Simulation summary

2H-MoS₂, titanium interstitial (Tiᵢ) by r²SCAN+rVV10 with HSE06 band edges (remark: a lower state may be missing; such peaks were too low in GaN) => free-to-bound emission peak (radiative hole capture, initial q = +1) 1.10 eV
α-Si₃N₄, substitutional arsenic impurity at the nitrogen site (As_N), Wyckoff position 6c, coordinated by 3 Si at an average distance of 1.73 Å by r²SCAN with HSE06 band edges (remark: such peaks were too low in GaN) => emission peak energy for radiative electron capture in charge state +1 3.99 eV
c-In₂O₃, titanium interstitial (Tiᵢ) by r²SCAN with HSE06 band edges + a polaron self-interaction correction (remark: a lower state may be missing; an unsure finite-size correction; such peaks were too low in GaN) => free-to-bound emission peak (radiative hole capture, initial q = +3) 0.75 eV
monoclinic Ga₂O₃, substitutional tungsten impurity at the gallium site (W_Ga), 4i Wyckoff site, 6 O neighbours, mean distance 2.00 Å by r²SCAN with HSE06 band edges (remark: an unsure finite-size correction; such peaks were too low in GaN) => emission peak energy for radiative electron capture in charge state +3 1.36 eV
1T-HfS₂ (No. 164), phosphorus interstitial (Pᵢ) by r²SCAN+rVV10 with HSE06 band edges (remark: a lower state may be missing; such peaks were too low in GaN) => free-to-bound emission peak (radiative hole capture, initial q = -1) 0.59 eV
ZnTe, substitutional tantalum impurity at the zinc site (Ta_Zn) by r²SCAN+rVV10 with HSE06 band edges (remark: a charge may not be stable; such peaks were too low in GaN) => free-to-bound emission peak (radiative hole capture, initial q = 0) 1.43 eV
Si₂ON₂ (No. 36), substitutional tantalum impurity at the silicon site (Ta_Si) by r²SCAN with HSE06 band edges (remark: such peaks were too low in GaN; this method missed its lab check on levels) => free-to-bound emission peak (radiative hole capture, initial q = 0) 2.83 eV
monoclinic As₂Se₃, substitutional tin impurity at the arsenic site (Sn_As), Wyckoff position 4e, coordinated by 3 Se at 2.42 Å on average by r²SCAN+rVV10 with HSE06 band edges (remark: a charge may not be stable; such peaks were too low in GaN; this method missed its lab check on levels) => emission peak energy for radiative electron capture in charge state 0 0.79 eV
tetragonal HfO₂, substitutional scandium impurity at the hafnium site (Sc_Hf) by r²SCAN with HSE06 band edges (remark: such peaks were too low in GaN; this method missed its lab check on levels) => emission peak energy for radiative electron capture in charge state 0 3.73 eV
3C-SiC (F-43m), Ir on Si's site by r²SCAN with HSE06 band edges (remark: such peaks were too low in GaN) => free-to-bound emission peak (radiative hole capture, initial q = 0) 1.74 eV
InP, substitutional arsenic impurity at the indium site (As_In) by r²SCAN+rVV10 with HSE06 band edges (remark: such peaks were too low in GaN) => free-to-bound emission peak (radiative hole capture, initial q = 0) 0.65 eV
HfZrO₄ (No. 4), substitutional yttrium impurity at the hafnium site (Y_Hf), ordered alloy by r²SCAN with HSE06 band edges + a polaron self-interaction correction (remark: a charge may not be stable; such peaks were too low in GaN; this method missed its lab check on levels) => emission peak energy for radiative electron capture in charge state 0 3.76 eV
ferroelectric orthorhombic ZrO₂, substitutional tungsten impurity at the zirconium site (W_Zr) by r²SCAN with HSE06 band edges (remark: such peaks were too low in GaN) => free-to-bound emission peak (radiative hole capture, initial q = +1) 2.29 eV
CaF2 (Fm-3m), In on Ca's site by r²SCAN with HSE06 band edges (remark: such peaks were too low in GaN; this method missed its lab check on levels) => free-to-bound emission peak (radiative hole capture, initial q = -1) 4.07 eV
YAl3N4 (Cm), Ru on Y's site, an ordered alloy by r²SCAN with HSE06 band edges (remark: such peaks were too low in GaN) => free-to-bound emission peak (radiative hole capture, initial q = 0) 1.67 eV
GeSi3 (P-4m2), Ba on Ge's site, an ordered alloy by r²SCAN with HSE06 band edges (remark: such peaks were too low in GaN; this method missed its lab check on levels) => free-to-bound emission peak (radiative hole capture, initial q = -1) 0.51 eV